Computed values

Q: What does DFT-r2SCAN give for cubic VCoPo [F-43m, #216]?
A: The computed band gap is 0.0 eV.

Task: estimate the DFT-r2SCAN result for VSeS [Imma].
Answer: density 4.62 g/cm³, energy above competing phases 99 meV/atom, cohesive energy 4.26 eV/atom and states at Fermi level 0.38 per eV per atom

Task: estimate the r²SCAN+rVV10 result for HfTa2Ge [P42/n].
Answer: density 14.17 g/cm³, energy above competing phases 81 meV/atom, cohesive energy 7.27 eV/atom and states at Fermi level 0.60 per eV per atom

Q: What does DFT-r2SCAN give for orthorhombic NaSiB6 [Cmce, #64]?
A: The electronic permittivity by r2SCAN is 7.59.

Task: estimate the DFT-r2SCAN result for tetragonal strontium thioaluminate [I422, #97].
Answer: formation energy -1.7 eV/atom

Q: What does DFT-r2SCAN give for hexagonal Ti3W3C5N [P6_3mc, #186]?
A: The density is 10.55 g/cm³, the energy above competing phases is 11 meV/atom, the cohesive energy is 7.49 eV/atom and the states at Fermi level is 0.30 per eV per atom.

Task: estimate the DFT-PBEsol result for Ta3Sn [Pm-3n].
Answer: shear modulus 35 GPa and Young's modulus 98 GPa

Task: estimate the DFT-r2SCAN result for trigonal K2Sr2Mg5TiSb8O30 [P3, #143].
Answer: formation energy -2.2 eV/atom

Task: estimate the HSEsol result for triclinic Y7Cu16Sc8GaTe32 [P1, #1].
Answer: formation energy -1.0 eV/atom

Task: estimate the DFT-r2SCAN result for Pd6AuAl [C2/m].
Answer: bulk modulus 178 GPa

Q: What does r²SCAN+rVV10 give for triclinic LiCd2Zn2AlS6 [P1, #1]?
A: The volume is 21 Å³/atom.

Task: estimate the r²SCAN+rVV10 result for tetragonal Mg5In4Ga4Se17 [I-4, #82].
Answer: bulk modulus 36 GPa

Q: What does DFT-r2SCAN give for B20 PtAl?
A: The density is 12.70 g/cm³, the cohesive energy is 5.75 eV/atom and the states at Fermi level is 0.143 per eV per atom.
Experimentally, it has a density of 12.8 g/cm³ (X-ray).

Task: estimate the RPA, on RPBE's structures result for orthorhombic Zr3Sn (010) [Cmcm, #63] (sites: 1).
Answer: adsorption energy of H in the RPA 0.18 eV

Task: estimate the DFT-r2SCAN result for the (100) surface of Hf3Pt2CuIn2Sb [I-4m2].
Answer: work function 4.2 eV

Q: What does r²SCAN+rVV10 give for FeB-type lanthanum monosilicide (001) [Pnma, #62]?
A: The surface energy is 1.1 J/m2.

Q: What does DFT-PBEsol give for monoclinic Dy2Os2Sn [C2/c, #15]?
A: The bulk modulus is 119 GPa.

Q: What does r²SCAN+D4 give for orthorhombic Bi4Se3S3 [Pmc2_1, #26]?
A: The formation energy is -0.4 eV/atom.

Task: estimate the DFT-r2SCAN result for the (130) surface of MoAlSi [C2].
Answer: surface energy 2.2 J/m2

Q: What does r²SCAN+U give for monoclinic GaTi3O8 [C2/m, #12]?
A: The formation energy is -2.8 eV/atom.

Task: estimate the r²SCAN+rVV10 result for La2CCl2 [P-3m1].
Answer: volume 26 Å³/atom

Task: estimate the r²SCAN+U result for BaMoO4 [Pna21].
Answer: static dielectric constant 10
In the lab, BaMoO4 (I41/a) shows a static permittivity of 9.3 (ceramic, microwave frequency).

Task: estimate the DFT-r2SCAN result for CsAlW2O8 [P-3m1].
Answer: formation energy -2.6 eV/atom

Task: estimate the DFT-r2SCAN result for tetragonal silicon diselenide (101) [I-42d, #122].
Answer: surface energy 0.6 J/m2

Task: estimate the r²SCAN+rVV10 result for monoclinic Sc5Te4Se4 [C2/m, #12].
Answer: energy above competing phases 90 meV/atom and states at Fermi level 0.11 per eV per atom

Task: estimate the DFT-HSE06 result for KB4CN3 [P63/mmc].
Answer: computed least direct gap 2.53 eV

Task: estimate the HSE06, as a correction to r²SCAN+rVV10 result for the (0001) surface of Sc4O4(OH)2S [R-3m].
Answer: ionisation energy by HSE06 at the most stable face 2.83 eV and electron affinity by HSE06 -0.52 eV

Task: estimate the DFT-r2SCAN result for trigonal Tl2TeO6 [P321, #150].
Answer: bulk modulus 132 GPa

Q: What does DFT-HSE06 give for monoclinic YMnZr5Mo11O48 [Cm, #8]?
A: The computed least direct gap is 2.57 eV and the computed band gap with spin-orbit coupling is 2.55 eV.

Task: estimate the DFT-r2SCAN result for tetragonal silver(II) fluoride [I4/mcm, #140].
Answer: shear modulus 18 GPa and Young's modulus 50 GPa

Q: What does DFT-r2SCAN give for the (210) surface of YIrAl [Pnma]?
A: The work function is 3.7 eV.

Q: What does DFT-r2SCAN give for tetragonal W2Ru5BeB2 [P4/mbm, #127]?
A: The net magnetic moment is 0.0 μB/atom.